Simulation summary

Task: estimate the DFT (PBEsol) result for monoclinic Cd2YKCl8 (Cm).
Answer: volume per atom 27.1 Å^3/atom

Q: What does DFT (PBE) give for hexagonal Mo2ZrHfN4 (P-6m2) (biaxial ε_∥ = -1%, (0001) plane)?
A: The volume per atom is 11.0 Å^3/atom.

Task: estimate the DFT (PBE) result for orthorhombic Ti3Hf2N5 (Immm).
Answer: volume per atom 10.5 Å^3/atom

Task: estimate the DFT (PBEsol) result for cubic PbSn3Te4 (Pm-3m).
Answer: volume per atom 31.6 Å^3/atom